## the reaction CH2CHCHC* → CHCHCHC* + H* on Ru(0001)
rev-vdW-DF2 results
remark: this method missed its lab check
activation barrier from the adsorbed reactant: 0.27 eV

## surface reaction Mo(C2H5)F4_ads → MoF4_ads + C2H5_ads over Mo(110)
rev-vdW-DF2 results
remark: this method missed its lab check; DFT didn't follow the whole path
activation barrier from the adsorbed reactant: 0.22 eV

## reaction cyclo[C(CH2CH3)CH2CH2CHCH]* → EtCpH* + H* on Co/Si-terminated CoSi2(110), EtCpH: 1-ethylcyclopentadiene
optB88-vdW//rev-vdW-DF2 results
remark: the same calculation in rev-vdW-DF2 missed its lab check
activation barrier from the adsorbed reactant: 0.83 eV

## CH3CNC* → CH2CNC* + H* on Rh(111)
RPBE//rev-vdW-DF2 results
activation barrier from the adsorbed reactant: 0.91 eV

## bond scission in TiBr4* yielding TiBr3* + Br* on TiSi2(111) (Strukturbericht C54, Si-terminated, 8.8 preadsorbed Si* per nm²), supercell area of 1.36 nm²
optB88-vdW//rev-vdW-DF2 results
remark: the same calculation in rev-vdW-DF2 missed its lab check on clean surfaces' barriers
activation barrier from the adsorbed reactant: 0.32 eV
energy of the transition state relative to the gas-phase reactant: -0.48 eV
energy of the transition state less that on the clean surface, both relative to the gas: 0.28 eV

## the reaction CHCO* → CCO* + H* on Cu(111)
RPBE//rev-vdW-DF2 results
activation barrier from the adsorbed reactant: 0.94 eV

## loss of one Cl atom from adsorbed Al(CH3O)Cl2 to the surface, forming Al(CH3O)Cl* and Cl*, on Al-terminated Al3Ta(110)
r²SCAN+rVV10//rev-vdW-DF2 results
remark: the same calculation in rev-vdW-DF2 missed its lab check
activation barrier from the adsorbed reactant: 0.66 eV
energy of the transition state relative to the gas-phase reactant: -2.36 eV

## the reaction MoO(NH)Cl* → MoO(NH)* + Cl* on Mo/N-terminated β-Mo2N(001)
RPBE//rev-vdW-DF2 results
remark: the program warned about an electronic state
activation barrier from the adsorbed reactant: 0.39 eV

## decomposition of chemisorbed or physisorbed CH3CHCH2 to surface-bound CH3CCH2 and H on N/Ti-terminated TiN(100)
rev-vdW-DF2 results
remark: this method missed its lab check
activation barrier from the adsorbed reactant: 1.47 eV
energy of the transition state relative to the gas-phase reactant: 0.94 eV

## reaction Al(CH3CH(CH2)CH3)2(EtCp)* → Al(CH3CH(CH2)CH3)(EtCp)* + CH3CH(CH2)CH3* on Al/Ir-terminated IrAl(110)
RPBE//rev-vdW-DF2 results
remark: only an estimate, as no saddle converged
activation barrier from the adsorbed reactant: 0.45 eV
energy of the transition state relative to the gas-phase reactant: -0.06 eV

## loss of one H atom from adsorbed AlH(CH3) to the surface, forming Al(CH3)* and H*, on Al-terminated RuAl(100)
optB88-vdW//rev-vdW-DF2 results
remark: the same calculation in rev-vdW-DF2 missed its lab check
activation barrier from the adsorbed reactant: 0.88 eV

## reaction RuCl(CO)2* → RuCl(CO)* + CO* on Ru/Si-terminated CsCl-type RuSi(110)
optB88-vdW//rev-vdW-DF2 results
remark: the same calculation in rev-vdW-DF2 missed its lab check
activation barrier from the adsorbed reactant: 0.77 eV

## HI* → H* + I* on Al/Sc-terminated Al3Sc(111)
optB88-vdW//rev-vdW-DF2 results
remark: the same calculation in rev-vdW-DF2 missed its lab check; the saddle is mainly another motion than the bond's breaking
activation barrier from the adsorbed reactant: 0.11 eV
energy of the transition state relative to the gas-phase reactant: -0.45 eV

## SiHCl3(a) → SiCl3(a) + H(a) on Si-terminated t-MoSi2(112) predosed to a coverage of 12.1 O atoms/nm², supercell area of 1.24 nm²
rev-vdW-DF2 results
remark: this method missed its lab check on clean surfaces' barriers; the surface itself rearranges; the layer has a lower arrangement that the search missed; may include a further rebuilding of the surface; only an estimate, as no saddle converged
activation barrier from the adsorbed reactant: 0.93 eV

## reaction Al(CH3)3* → Al(CH3)2* + CH3* on Al/Ni-terminated NiAl(110) precovered with 4.3 CO per nm², supercell area of 0.94 nm²
rev-vdW-DF2 results
remark: this method missed its lab check on clean surfaces' barriers
activation barrier from the adsorbed reactant: 0.15 eV
energy of the transition state relative to the gas-phase reactant: -0.77 eV
energy of the transition state less that on the clean surface, both relative to the gas: 0.01 eV

## surface reaction chain-C6(ads) → 2 CCC(ads) on Ir(111), chain-C6: a chain of bare carbon atoms
r²SCAN+rVV10//rev-vdW-DF2 results
remark: the same calculation in rev-vdW-DF2 missed its lab check
activation barrier from the adsorbed reactant: 2.04 eV

## BH3* → BH2* + H* on Co(0001)
r²SCAN+rVV10//rev-vdW-DF2 results
remark: the same calculation in rev-vdW-DF2 missed its lab check
activation barrier from the adsorbed reactant: 0.33 eV
energy of the transition state relative to the gas-phase reactant: -2.11 eV

## CNH(ads) → CN(ads) + H(ads) on Ni-terminated δ-Ni2Si(100) (axes b < a < c)
optB88-vdW//rev-vdW-DF2 results
remark: the same calculation in rev-vdW-DF2 missed its lab check
activation barrier from the adsorbed reactant: 0.92 eV

## (CH3)3CNH2* → (CH3)3CNH* + H* on W(110)
RPBE//rev-vdW-DF2 results
activation barrier from the adsorbed reactant: 0.98 eV
energy of the transition state relative to the gas-phase reactant: 0.55 eV

## H loss from adsorbed SiH2 to give SiH* and H* on the Co/Si termination of CoSi(100) in the presence of preadsorbed Si (12.8 atoms nm⁻²), supercell area of 1.17 nm²
RPBE//rev-vdW-DF2 results
remark: the surface itself rearranges
activation barrier from the adsorbed reactant: 0.86 eV
energy of the transition state less that on the clean surface, both relative to the gas: 1.08 eV